First-principles data

| compound | space group | case | theory | remark | result |
|---|---|---|---|---|---|
| α-Bi2SeO5 | - | [001]–[100] shear strain: +1.8% | vdW-DF-cx | - | computed minimum direct energy gap 2.977 eV |
| RbLi3S2 | C2/m, #12 | - | GGA-PBEsol | - | electron effective mass 0.35 m0 |
| MnIrO4 | P2/m, #10 | under biaxial strain of +1% in the (100) plane | LDA | - | computed Eg 0.0 eV |
| Sr2Pt4AgSb3 | P-4m2, #115 | - | GGA-PBEsol | doubtful | electronic DOS in a window of about ±0.2 eV centered on the Fermi energy 0.393 states/eV per atom |
| Pt5PdS12 | C2/m, #12 | ε = +1.6% along [100], all other strain components zero | r2SCAN+D3(BJ) | - | computed minimum direct energy gap 0.914 eV |
| Ba2IrCoCd4 | Amm2, #38 | - | SevenNet-l3i5 (machine-learned potential) | - | isotropic shear modulus μ (Hill approximation) 13.93 GPa; Hill Young's modulus EH 36.55 GPa; Poisson's ratio (Voigt–Reuss–Hill average) 0.312; vL (polycrystal) 2.594 km/s; polycrystalline shear wave velocity 1.357 km/s; Debye characteristic temperature from elastic data 151.1 K |
| Mo3Sn2S3Se7 | P3m1, #156 | - | LDA | doubtful: it includes the strain energy of another functional's geometry | E_f -0.4 eV per atom |
| ZnMoF6 | P4/mmm, #123 | P4/mmm ordering, 67% unlike pairs | TASK | - | maximum local spin moment 1.815 μB |
| Ag2SnSbSe4 | P2/m, #10 | in the Ag2SnSbTe4 lattice | r²SCAN | - | mean NN distance 3.018 Å; ⟨d⟩ from the Se site to its 6 NNs 3.037 Å |
| C14H4S12 | P21, #4 | - | mTASK | - | computed Eg 2.1 eV |
| Ga5N4P | I-4m2, #119 | under biaxial strain of -0.5% in the (001) plane | r²SCAN | - | lattice parameter a 3.318 Å; c lattice constant 23.37 Å; crystal density 5.622 g/cm³; mean NN distance 2.007 Å; shortest P–neighbor distance in the first coordination shell 2.250 Å; d_max from P to its first coordination shell 2.250 Å |
| Ta2FeZn | P4/mmm, #123 | - | LDA | - | electronic DOS in a window of about ±0.2 eV centered on the Fermi energy 0.814 states/eV per atom; mean magnitude of the group velocity on the Fermi surface 3.118 10⁵ m/s; isotropic shear modulus μ (Hill approximation) 89.96 GPa; Hill Young's modulus EH 238.2 GPa; elastic constant C11 365.0 GPa; elastic constant C12 160.9 GPa |